{"compound": "clean Cu(111)", "system": "O atom (bonded to C and Ge, and to Cu of the surface; O-C 1.43 Å, O-Ge 1.87 Å, O-surface Cu 2.04 Å) of intact adsorbed Ge(OMe)4, adsorbed at a surface density of 1.14 × 10¹⁴ per cm²", "method": "r2SCAN+rVV10", "remark": "at best metastable, as a reacted form is lower", "height relative to the topmost heavy atom of the surface before adsorption [Å]": 2.1}
{"compound": "bare monoclinic HfO2(001)", "system": "O atom (in C6H15O3Si; bonded to C and Si, and to Hf of the surface; O-C 1.45 Å, O-Si 1.63 Å, O-surface Hf 2.68 Å) of reacted Si(OEt)4 (split into C6H15O3Si (on Hf and O) and C2H5O (on Hf)), coverage 0.95 per nm²", "method": "r2SCAN+rVV10", "remark": "the surface is metastable, as it has a lower form; other products may be lower", "height relative to the topmost heavy atom of the surface before adsorption [Å]": 1.3}
{"compound": "hydroxylated β-Ga2O3(010), with 5.8 terminal OH and 5.8 bridging OH per nm²", "system": "F atom (bonded to Mo; F-Mo 1.86 Å) of intact adsorbed MoF6, coverage 0.73 per nm²", "method": "r2SCAN+rVV10", "remark": "at best metastable, as a reacted form is lower; a bond of the surface opens", "height relative to the topmost heavy atom of the surface before adsorption [Å]": 1.4}
{"compound": "clean (101̄0)-oriented AlN surface", "system": "F atom (bonded to C; F-C 1.34 Å; one of 6 alike) of intact adsorbed octafluorocyclobutane, adsorbed at a surface density of 1.08 × 10¹⁴ per cm²", "method": "r2SCAN+rVV10", "height relative to the topmost heavy atom of the surface before adsorption [Å]": 5.3}
{"compound": "bare amorphous Al₂O₃ substrate", "system": "Cl atom (bonded to Ti; Cl-Ti 2.23 Å) of intact adsorbed TiCl4, adsorbed at a surface density of 0.90 × 10¹⁴ per cm²", "method": "r2SCAN+rVV10", "remark": "one small patch, and a learned potential made the glass; at best metastable, as a reacted form is lower", "height relative to the topmost heavy atom of the surface before adsorption [Å]": 3.6}
{"compound": "bare Si(100) in the p(2×2) buckled-dimer reconstruction", "system": "O atom (in O4Ru; bonded to Ru, and to Si of the surface; O-Ru 2.01 Å, O-surface Si 1.63 Å; one of 2 alike) of reacted RuO4 (inserted into a surface Si-Si bond), adsorbed at a surface density of 0.85 × 10¹⁴ per cm²", "method": "r2SCAN+rVV10", "remark": "other products may be lower", "height relative to the topmost heavy atom of the surface before adsorption [Å]": 1.2}
{"compound": "clean Co(0001)", "system": "O atom (in C11H10Co2O5; bonded to C; O-C 1.14 Å) of the adsorbed product of the step CCTBA → CO* + C11H10Co2O5* (CCTBA dissociates at its Co-C bond), adsorbed at a surface density of 1.19 × 10¹⁴ per cm²", "method": "r2SCAN+rVV10", "remark": "the product may have lower forms", "height relative to the topmost heavy atom of the surface before adsorption [Å]": 4.3}
{"compound": "clean Au(111)", "system": "Cl atom (in Cl4Mo; bonded to Mo; Cl-Mo 2.31 Å) of the adsorbed product of the step MoCl5 → MoCl4* + Cl*, adsorbed at a surface density of 0.86 × 10¹⁴ per cm²", "method": "r2SCAN+rVV10", "remark": "the real surface's full reconstruction is left out; the product may have lower forms", "height relative to the topmost heavy atom of the surface before adsorption [Å]": 2.8}
{"compound": "bare β-Si3N4(0001)", "system": "N atom (bonded to 2 C and Si, and to Si of the surface; N-C 1.49 to 1.51 Å, N-Si 2.13 Å, N-surface Si 1.81 Å) of intact adsorbed SiH2(NEt2)2, coverage 0.67 per nm²", "method": "r2SCAN+rVV10", "remark": "the surface is metastable, as it has a lower form; partly dissociated, with a bond stretched by over 18%; at best metastable, as a reacted form is lower", "height relative to the topmost heavy atom of the surface before adsorption [Å]": 1.5}
{"compound": "bare (101) surface of anatase TiO₂", "system": "Cl atom (bonded to Mo, and to Ti of the surface; Cl-Mo 2.86 Å, Cl-surface Ti 2.39 Å) of intact adsorbed MoOCl4, adsorbed at a surface density of 0.86 × 10¹⁴ per cm²", "method": "r2SCAN+rVV10", "remark": "partly dissociated, with a bond stretched by over 18%; at best metastable, as a reacted form is lower", "height relative to the topmost heavy atom of the surface before adsorption [Å]": 1.5}
{"compound": "clean Pd(111)", "system": "O atom (in C5O5W; bonded to C; O-C 1.14 Å) of reacted W(CO)6 (split into C5O5W (on Pd) and CO (on Pd)), adsorbed at a surface density of 0.95 × 10¹⁴ per cm²", "method": "r2SCAN+rVV10", "remark": "other products may be lower", "height relative to the topmost heavy atom of the surface before adsorption [Å]": 5.2}
{"compound": "Ir(111), with a quarter layer of O in fcc hollows (2×2)", "system": "O atom (in C3CoNO4; bonded to C; O-C 1.17 Å) of reacted Co(CO)3(NO) (split into C2CoNO3 (on Ir) and CO (on Ir and O)), coverage 0.98 per nm²", "method": "r2SCAN+rVV10", "remark": "other products may be lower", "height relative to the topmost heavy atom of the surface before adsorption [Å]": 1.7}